A neutral native Ba interstitial (Ba_i) in Pt8SrBaB2 [No. 191] (36-atom simulation cell) was studied in DFT-PBEsol (remark: doubtful: a label or description may not fit the structure that was computed), where its DOS near EF (about ±0.4 eV) equals 0.461 states/eV per atom. A substitutional Y impurity at the La site (YLa) in Pd4LaCa3 [No. 123] (1 in every 4 substituted) was studied in hybrid DFT (HSE06), where its DOS near EF (about ±0.4 eV) equals 0.309 states/eV per atom. a (100)-oriented CuAu3 surface [No. 139] (film thickness 4.0 Å) was studied in DFT (r2SCAN) (remark: doubtful), where its vacuum work function equals 5.14 eV. Within hybrid DFT (HSE06), a neutral vacant Hf site (VHf) in RuHf2Si2 [No. 127] (30-atom simulation cell) is found to have a DOS near EF (about ±0.4 eV) of 0.301 states/eV per atom. Neutral antisite Sc on the Y sublattice (ScY) in Sc2YLaO6 [No. 31] (40-atom simulation cell) was studied in hybrid DFT (HSE06), where its computed largest spacing between adjacent energy levels near the Fermi level equals 6.086 eV and its computed HOMO-LUMO energy gap ΔEHL equals 6.086 eV. Within hybrid DFT (HSE06), a substitutional Fe impurity at the In site (FeIn) in rock-salt InP [No. 225] (12.5% Fe doping) is found to have a DOS near EF (about ±0.4 eV) of 0.415 states/eV per atom, a spin polarization P close to the Fermi level of 6.24 %, a net spin magnetic moment per cell of 3.781 Bohr magnetons and a maximum site-projected spin moment of 3.679 Bohr magnetons. RuCo2NiRh2Al6 [Pmm2] was studied in MACE-MPA-0 (machine-learned potential), where its GH equals 103.8 GPa, its Hill-averaged Young's modulus equals 263.5 GPa, its highest Γ-point phonon frequency of the simulation cell equals 393.4 cm⁻¹, its ΔE_mix vs. Pmm2 RuCo2Ni3Al6 and Pmm2 RuCo2Rh3Al6 equals 6.561 meV per atom, its Poisson's ratio νH in the Hill approximation equals 0.270 and its speed of sound (longitudinal, polycrystalline) equals 6.847 km s⁻¹. a (100)-oriented AlGa2Ta surface [No. 139] (film thickness 15.2 Å) was studied in r2SCAN+SOC, where its specific surface energy equals 1.71 J/m^2.